tetragonal ordered Al0.5In0.5N (space group P-4m2, tetragonal) was studied in PBEsol, where its volume equals 12.8 Å³/atom. Within HSE06@PBE, the (010) surface of GaAlN2 (space group Cm) (4.7 Å film) is found to have a theoretical band gap of 2.89 eV. Within LDA, orthorhombic W2Co2BP (space group Pmn21, orthorhombic) is found to have a density of states within about 0.4 eV of the Fermi level of 0.618 states/eV per atom. Within PBE, the (100) surface of orthorhombic ordered Ge0.5Si0.5O2 (space group Pmn21, orthorhombic) (film thickness 7.0 Å) is found to have a theoretical smallest direct gap of 0.914 eV. Within PBEsol, neutral antisite Fe on the As sublattice in tetragonal Na2FeZnAs2 (space group P-4m2, tetragonal) (24-atom simulation cell) (remark: not the ground state) is found to have a density of states within about 0.4 eV of the Fermi level of 0.608 states/eV per atom, a spin polarisation near the Fermi level of -56.45 %, a net spin moment of the cell of 14.42 μB and a largest spin moment on one atom of 2.655 μB. Within LDA, NbSTe (space group R3m) (remark: doubtful: it includes the strain energy of another functional's geometry) is found to have an energy of formation of -0.83 eV/atom. Within r²SCAN, BaPbAlTaO6 (space group F-43m) is found to have a mean electron mass of 0.47 m_e. Neutral antisite Ge on the Ti sublattice in trigonal TiReGe (space group P31m, trigonal) (27-atom supercell, elemental reference states) was studied in PET-MAD-S 1.6 (machine-learned potential), where its defect formation energy equals 3.31 eV. SnO2 (space group P3121) was studied in PBEsol, where its lattice constant a equals 5.228 Å, its lattice constant c equals 6.254 Å, its density equals 5.072 g/cm³, its mean distance to the nearest neighbour equals 1.956 Å and its shortest distance between two atoms equals 1.956 Å. In the lab, SnO2 (tetragonal, P42/mnm) shows a density of 6.9 g/cm³. monoclinic Ge2BiSbTe5 (space group Cm, monoclinic) was studied in MACE-MPA-0 (machine-learned potential), where its volume equals 33.2 Å³/atom. Within PBEsol, the (11-20) surface of hexagonal ordered Na0.75Li0.25S (space group P-6m2, hexagonal) (film thickness 6.5 Å) is found to have a theoretical band gap of 1.16 eV. The (001) surface of monoclinic KSbS2 (space group C2/c, monoclinic) (film thickness 5.9 Å) was studied in PBE, where its electron affinity equals 3.37 eV.